Computed values

HSE06 predicts that a Se-for-O substitution (Se(O)) in low quartz (SiO2) (lowest-energy configuration for each charge state) (remark: not checked against measurements) has a ΔE_f (q = 0) at a hydrostatic volume change ΔV/V_0 = -1.5% of 94 meV, a ΔE_f (q = 0) at a hydrostatic volume change ΔV/V_0 = +1.5% of -88 meV, a strain-induced shift in formation energy under -2% in-plane biaxial strain on (001), charge state q = 0 of 247 meV, a strain-induced shift in formation energy under +2% in-plane biaxial strain on (001), charge state q = 0 of -218 meV, a formation energy at -1% strain under [100] uniaxial stress relative to the unstrained crystal, charge state 0, energetically most favourable orientation of 39 meV and a formation energy at +1% strain under [100] uniaxial stress relative to the unstrained crystal, charge state 0, energetically most favourable orientation of -88 meV.